At the DFT (PBEsol) level, C2CuGaHf4 in P-6m2 (remark: without LO-TO splitting) shows a highest zone-center phonon frequency of 579 cm-1.